Calculated properties

Sc3In2GaN6 (No. 10) | DFT-r2SCAN | mean distance from the Ga site to its 6 nearest neighbours 2.188 Å
Li5GaO4 (P2/m) | DFT-HSE06 | mean distance from the Ga site to its 6 nearest neighbours 2.061 Å
Ga2Te3 (No. 11) | DFT-r2SCAN | mean distance from the Ga site to its 6 nearest neighbours 2.910 Å
ordered Sc0.75Ga0.25N (No. 12) | DFT-r2SCAN | mean distance from the Ga site to its 6 nearest neighbours 2.201 Å